First-principles data

## α-cristobalite SiO2(101) with 4.9 single silanols per nm², band of the Hf-O stretch of O bonded to Hf and Ta (one mode per cell) at the reacting site after the step Ta-O-H* + HfCl4 → Ta-O-HfCl3* + HCl (earlier: TaCl5 binds at O-H and loses Cl as HCl, then H2O replaces the grafted group's Cl with OH, releasing HCl (four times)), 1.6 nm² cell
r2SCAN+rVV10 results
remark: such values missed their lab check in r2SCAN+rVV10; the product may have lower forms
vibrational frequency in the harmonic approximation: 613 cm⁻¹